Simulation summary

With RPBE, we obtain for Fe-site Ni impurity at the edge dislocation (b = 1/2⟨111⟩) in Fe (space group Im-3m) (Burgers vector 1/2⟨111⟩, line along ⟨112⟩, glide plane (110), one defect per 7.0 Å of line) (remark: the same calculation in r2SCAN missed its lab check; functionals differ widely in iron) a binding energy to the dislocation (positive if they attract) of 0.14 eV.

Calculations on Hf dopant on the Si lattice site at the Shockley partial with 30° between its line and Burgers vector in Si (space group Fd-3m) (Burgers vector 1/6⟨112⟩, line along ⟨110⟩, glide plane (111), core structure: glide set, with its core atoms paired along the line, one defect per 15.4 Å of line) with dielectric-dependent r²SCAN hybrid on r²SCAN geometries (remark: the same calculation in r2SCAN missed its lab check) yield a binding energy to the dislocation (positive if they attract, charge 0) of 1.09 eV.

With r²SCAN on PBEsol geometries, we obtain for iridium replacing platinum at the 60-degree (1/2)⟨110⟩ dislocation in Pt (space group Fm-3m) (Burgers vector 1/2⟨110⟩, line along ⟨110⟩, glide plane (111), one defect per 8.3 Å of line) (remark: this method missed its lab check in other metals; only the best place tried, as it's hardly bound or is repelled) a binding energy to the dislocation (positive if they attract) of 0.02 eV.

With PBEsol, we obtain for Co substituting for W at a ⟨100⟩ edge dislocation in W (space group Im-3m) (Burgers vector ⟨100⟩, line along ⟨011⟩, glide plane (011), one defect per 8.9 Å of line) (remark: the same calculation in r2SCAN missed its lab check) a binding energy to the dislocation (positive if they attract) of 2.53 eV.